First-principles data

rocksalt ClNa [Fm-3m], on the lattice of AgCl | HSE06@PBE | theoretical VBM–CBM gap 6.85 eV [experiment: unstrained ClNa (rock-salt, Fm-3m): band gap 8.5 eV (approximate)]